First-principles data

| Compound | Symmetry | Method | Formation energy [eV per atom] |
|---|---|---|---|
| La₃AgIn | Cmcm, orthorhombic | r²SCAN | -0.36 |
| La₈P₃NSe₄ | R3̄m, rhombohedral | r2SCAN+rVV10 | -2.04 |
| MoRu₄Ga₃ | I4/mmm, tetragonal | r²SCAN | -0.34 |
| Ca3In2Si3O12 | Ia-3d | r²SCAN | -2.94 |